Calculated properties

Ca3Al2P4 (C2/c) by HSE06 -> computed minimum direct band gap 1.938 eV
rhombohedral TaHfC2 (R-3m, #166), -1% equibiaxial strain in (10-10) by r²SCAN -> cell parameter a 3.214 angstrom, unit cell dimension c 15.62 angstrom, D_calc 13.79 g/cm³, mean nearest-neighbour (NN) spacing 2.242 angstrom, d_min(Hf–first shell) 2.282 angstrom, longest Hf–neighbour distance in the first coordination sphere 2.296 angstrom [experiment: unstrained Ta0.5Hf0.5C (alloy, rock salt, Fm-3m): density 13.6 g/cm³ (X-ray diffraction)]
trigonal Al2TiBi3O9 (P-3m1, #164) by PBEsol -> heat of formation -2.13 eV atom⁻¹
SnSiSe (P4/nmm) by PET-OMAD-S (machine-learned potential) -> heat of formation 0.02 eV atom⁻¹
tetragonal Co7Mn (P4/mmm, #123) by SevenNet-l3i5 (machine-learned potential) -> volume per atom 10.4 Å³ per atom
hexagonal ZrPo (P63/mmc, #194) by rev-vdW-DF2 -> mean magnitude of the group velocity on the Fermi surface 1.670 10⁵ m/s
RbLi2CrO4 (I-42m), spins ferromagnetic by PBEsol -> heat of formation -1.97 eV atom⁻¹
trigonal Cr2MnO8 (P-3, #147), ↑↑ spin arrangement by r2SCAN+rVV10 -> maximum local spin moment 2.694 μB
tetragonal VRb2Br5 (I4mm, #107), -0.8% [001] uniaxial strain by PBEsol -> net spin moment 0.25 Bohr magnetons per atom
triclinic ZnS2O7 (P-1, #2) by PBEsol -> heat of formation -1.44 eV atom⁻¹
hexagonal Al3CuTi2 (P63/mmc, #194), [11-20]–[0001] shear strain: +2.4% by PBEsol -> computed energy band gap 0.00 eV
hexagonal La2O3 (P-3m1, #164), [11-20]–[1-100] shear strain: +5.4% by PET-MAD-S 1.6 (machine-learned potential) -> energy relative to the unstrained structure 5.240 meV atom⁻¹, tangential stress 1.927 GPa
trigonal Co5Ir2Pt3 (P3m1, #156) by r²SCAN -> volume per atom 13.2 Å³ per atom
tetragonal RuTa3 (P4/mmm, #123), +1.5% equibiaxial strain in (001) by MACE-MPA-0 (machine-learned potential) -> volume per atom 17.4 Å³ per atom
monoclinic VNbSn2O8F2 (Cm, #8) by r²SCAN -> volume per atom 15.8 Å³ per atom
orthorhombic CuC2N3 (Cmcm, #63), [001]–[100] shear strain: +3.6% by PBEsol+D3 -> energy relative to the unstrained structure 0.026 meV atom⁻¹, tangential stress 0.007 GPa
hexagonal ZnTe (P63mc, #186), -0.8% equibiaxial strain in (10-10) by bond-order (force field) -> energy relative to the unstrained structure 1.018 meV atom⁻¹, average in-plane stress (tensile positive) -0.758 GPa
cubic PuSi (Fm-3m, #225) by HSE06 (remark: not the ground state; without LO-TO splitting) -> highest phonon wavenumber at q = 0 (without LO–TO splitting) 247 cm-1
rhombohedral Pt3AgCa2 (R-3m, #166) by PBEsol -> heat of formation -0.75 eV atom⁻¹
rhombohedral ZnCo3 (R-3m, #166) by PBEsol -> cell parameter a 2.500 angstrom, unit cell dimension c 24.30 angstrom, D_calc 9.174 g/cm³, mean nearest-neighbour (NN) spacing 2.437 angstrom
In4SiS3 (Pmmm) by HSE06 -> computed energy band gap 0.00 eV
brookite TiO2, +1.5% (001) biaxial strain, out-of-plane dimension fixed by r²SCAN -> mean nearest-neighbour (NN) spacing 1.907 angstrom, d_min(Ti–first shell) 1.885 angstrom, longest Ti–neighbour distance in the first coordination sphere 2.072 angstrom
orthorhombic Ni2Sr2SiGe5 (Amm2, #38) by MACE-MPA-0 (machine-learned potential) -> heat of formation -0.47 eV atom⁻¹
tetragonal TiZrGe2O8 (I-4, #82), +2.4% equibiaxial strain in (001) by rigid-ion Morse (force field) -> energy relative to the unstrained structure 20.85 meV atom⁻¹, average in-plane stress (tensile positive) 12.65 GPa
tetragonal Sn2Ge2SSe3 (I4/mmm, #139), pressurized to 1 GPa by r²SCAN -> volume per atom 23.7 Å³ per atom
monoclinic NpLi3S4 (C2/c, #15) by MACE-MPA-0 (machine-learned potential) -> heat of formation -1.28 eV atom⁻¹
tetragonal CuFe4Ta5 (P4/mmm, #123) by LDA (VWN) -> net spin moment 0.33 Bohr magnetons per atom
CH3N3O2Se (P-1), +0.8% biaxial strain in the (010) plane by HSE06+D3 -> volume per atom 12.2 Å³ per atom
monoclinic Ga2Ti7O6 (C2/m, #12) by PBEsol -> DOS within ~0.4 eV of EF 0.438 states/eV per atom
monoclinic CdBH5 (C2/c, #15) by HSE06 -> computed minimum direct band gap 3.657 eV, hole effective mass mh* harmonically averaged over directions 1.042 mₑ
triclinic C34H42N6NiS4 (P-1, #2), pressurized to 1.5 GPa by DD-r2SCANH -> computed energy band gap 2.16 eV
hexagonal ZnRbP (P-6m2, #187) by optB88-vdW -> computed minimum direct band gap 0.862 eV